intermetallic Sc2Co3Ru in P63/mmc, No. 194 by r2SCAN -> 450 nm reflectance 55 %, 550 nm reflectance 58 %, 633 nm reflectance 60 %, 650 nm reflectance 60 %
Sr2Ag2F7 in C2/m by r2SCAN -> net spin moment 0.00 μB per atom
manganese rhenium oxide MnRe2O8 in C2/m, No. 12 by r2SCAN+U+rVV10 -> second-order elastic constant C44 28.2 GPa, second-order elastic constant C55 20.9 GPa, second-order elastic constant C66 29.7 GPa, second-order elastic constant C15 4.6 GPa, second-order elastic constant C25 -18.5 GPa, second-order elastic constant C35 -1.9 GPa
Cs4HSeBr in I4mm by r2SCAN+rVV10 -> hole effective mass mh* in the (001) plane 2.0 m₀